Calculated properties

* amorphous SiO2 with 4.1 OH per nm², band of the Si-O stretch of OH bonded to Si (the higher in wavenumber of 2 such; one mode per cell) at the reacting site after the step O-H* + O-Hf(OH)3* → (O)2Hf(OH)2* + H2O (earlier: HfCl4 binds at O-H and loses Cl as HCl, then H2O replaces the grafted group's Cl with OH, releasing HCl (three times)), 1.5 nm² cell: r2SCAN+rVV10 (remark: one small patch, and a learned potential made the glass; the product may have lower forms) mean length of the stretching bonds 1.589 Å, Cartesian force constant between the bond's two atoms (along the bond) 32.9 eV/Å², share of the named motion in the band 57 %